Calculated properties

## am-Al2O3 with a surface OH concentration of 7.2 per nm², surface Al atom (bonded to 5 O; 2.0 Å below the adsorbate-free surface's top heavy atom) beside reacted Ta(NMe2)5 (turned into C10H31N5Ta (with H from the slab, on O)), coverage 0.45 per nm²
r2SCAN ΔSCF on r2SCAN+rVV10 geometries results
remark: its lab check passed, but had no case like this; one small patch, and a learned potential made the glass; the surface is metastable, as it has a lower form; its calibration, in a metal, may not carry over; other products may be lower
Al 2p3/2 XPS binding energy referred to the vacuum level of the surface before adsorption and calibrated to a single measured peak: 79.59 eV

## clean NiAl(110) surface, surface Al atom (bonded to 6 Ni and 3 Al, and to Cl and W of the adsorbate; 0.1 Å above the adsorbate-free surface's top heavy atom) beside reacted WCl6 (split into Cl4W (on Al and Ni) and 2 × Cl (on Al and Ni)), coverage 1.08 per nm²
PBEsol ΔSCF on r2SCAN+rVV10 geometries results
remark: its lab check passed, but had no case like this; its calibration, in a metal, may not carry over; other products may be lower
binding energy of the Al 2p3/2 photoemission line (zero at the Fermi level, calibrated using one measured line): 72.93 eV

## clean RuAl(110) surface, surface Al atom (bonded to 6 Ru and 4 Al, and to Ga of the adsorbate; 0.1 Å below the adsorbate-free surface's top heavy atom) beside intact adsorbed GaEt3, coverage 1.00 per nm²
PBEsol ΔSCF on r2SCAN+rVV10 geometries results
remark: its lab check passed, but had no case like this; partly dissociated, with a bond stretched by over 18%; its calibration, in a metal, may not carry over; at best metastable, as a reacted form is lower
binding energy of the Al 2p3/2 photoemission line (zero at the Fermi level, calibrated using one measured line): 71.88 eV